Calculated properties

crystal	case	functional	d<sub>TS</sub>(C-H), breaking bond [Å]	ν<sub>imag</sub> of the transition state (magnitude, slab frozen) [cm^-1]	net charge on the adsorbate at the saddle point (Bader partitioning) [e]	zero-point energy correction to the forward activation energy [eV]
reaction Ru(PhEt)* → Ru(cyclo[C(CHCH3)CHCHCHCHCH])* + H* on Ru(0001)	PhEt: ethylbenzene	rev-vdW-DF2	1.61	875	0.00	-0.19